DFT results

When PtF4 in Fdd2 is calculated with DFT (r2SCAN) (remark: signs depend on the cell's orientation), the optical-phonon contribution to the Pockels tensor element r$_{51}$ is -1.11 pm/V, the optical-phonon contribution to the Pockels tensor element r$_{13}$ is -0.24 pm/V, the optical-phonon contribution to the Pockels tensor element r$_{42}$ is -1.09 pm/V, the optical-phonon contribution to the Pockels tensor element r$_{23}$ is -0.16 pm/V and the optical-phonon contribution to the Pockels tensor element r$_{33}$ is -1.01 pm/V.